crystal, system, theory, remark, dissociation energy at 0 K [eV]
loss of H⁻ from gaseous SiHCl3⁻ to give SiCl3, -, ωB97M-V//ωB97X-D3(BJ), not checked against measurements, 3.58
loss of Cl⁻ from gaseous PtCl2(CO)⁻ to give PtCl(CO), -, ωB97M-V//ωB97X-D3(BJ), not checked against measurements, 1.99
gas-phase dissociation Zr(OEt)2⁻ → Zr(OEt) + OEt⁻, -, ωB97M-V//ωB97X-D3(BJ), not checked against measurements, 3.91
the gas-phase dissociation AlHF⁺ → AlF + H⁺, -, ωB97M-V//ωB97X-D3(BJ), not checked against measurements, 7.05
gas-phase dissociation Mo(allyl)(CO)⁺ → Mo(allyl)⁺ + CO, -, ωB97M-V//ωB97X-D3(BJ), not checked against measurements; a ground state's spin is unsure, 1.09
gas-phase dissociation InF3(CO)⁺ (rearranged) → InF3 + CO⁺, -, ωB97M-V//ωB97X-D3(BJ), not checked against measurements, 2.99
dissociation of Mo(CO)3(PF3)⁺ into Mo(CO)3 and PF3⁺ in the gas phase, -, ωB97M-V//ωB97X-D3(BJ), not checked against measurements; far from the other functionals, 4.99
gas-phase fragmentation of SeOF⁺ to O⁺ and neutral SeF, -, ωB97M-V//ωB97X-D3(BJ), not checked against measurements, 8.16
fragmentation [SiF]⁺ → [Si]⁺ + F (gas phase), -, ωB97M-V//ωB97X-D3(BJ), not checked against measurements, 6.87
the gas-phase dissociation AlMe2(hfac)⁻ → AlMe2 + hfac⁻, hfac: hexafluoroacetylacetonato, ωB97M-V//ωB97X-D3(BJ), not checked against measurements, 4.36
gas-phase dissociation TiMe3⁻ → TiMe2 + CH3⁻, -, ωB97M-V//ωB97X-D3(BJ), not checked against measurements; a ground state's spin is unsure, 3.19
the gas-phase dissociation Bi(OtBu)⁻ → Bi + OtBu⁻, -, ωB97M-V//ωB97X-D3(BJ), not checked against measurements, 1.85